At the band alignment in G0W0 (on r²SCAN's bands) level, the (0001) surface of LaNd6BiO12 (R-3) (remark: about 0.7 eV more on a face of like energy; 4f levels left out) shows an ionisation energy of the most stable surface (G₀W₀) of 4.09 eV and an EA (G0W0) of -0.47 eV.
According to band alignment in G0W0 (on r²SCAN's bands), a (0001)-oriented surface of BaBi<sub>2</sub>Te<sub>2</sub>O<sub>12</sub> (P-3) has an ionisation energy of the most stable surface (G₀W₀) of 10.37 eV and an EA (G0W0) of 6.97 eV.